Formula & Symmetry & System & Method & Valence band maximum below the vacuum level [eV] \\
\hline
BiCa$_2$F & P2$_1$/c & (100) facet, film 8.8 angstroms in thickness & r2SCAN meta-GGA & 3.19 \\